compound, space group, method, remark, result, measured
orthorhombic aluminum tungstate, -, DFT (PBE), -, highest Γ phonon frequency (with NAC) 1020 cm^-1, -
cubic strontium fluoride, -, hybrid DFT (HSE06), -, highest Γ phonon frequency (with NAC) 382 cm^-1; longitudinal-optical (LO) phonon frequency at the Brillouin zone center 382 cm^-1, zone-centre LO phonon 389 cm⁻¹
rubidium chlorate (RbClO3), R3m, RPBE, it relaxed far from the starting structure, highest Γ phonon frequency (with NAC) 957 cm^-1, -
tungsten oxytetrachloride (WOCl4), I4, r2SCAN0, -, highest Γ phonon frequency (with NAC) 987 cm^-1, -
zincite (zinc oxide), -, r2SCANh, -, highest Γ phonon frequency (with NAC) 588 cm^-1, "zone-centre LO phonon 591 cm⁻¹ (wurtzite, E1, Raman)"
covellite copper(II) sulfide, P63/mmc, rVV10, "the same as without the splitting, since it is a metal in rVV10", highest Γ phonon frequency (with NAC) 414 cm^-1, -
2H-WSe2, P63/mmc, r2SCAN0, -, highest Γ phonon frequency (with NAC) 325 cm^-1, -
xenotime thulium phosphate, -, "r2SCAN, harmonic", -, highest Γ phonon frequency (with NAC) 1195 cm^-1, -